Computed values

the (110) Au2IrMg3 surface (space group P4/mmm) (13.4 Å film) was studied in LDA (remark: doubtful: it includes the strain energy of another functional's geometry), where its specific surface energy equals 1.43 J/m2. Within r²SCAN, Ta substituting for Ti in TiNi3Ge2 (space group P63/mmc) (1 in 6) is found to have a DOS within ~0.4 eV of E_F of 0.660 states/eV per atom.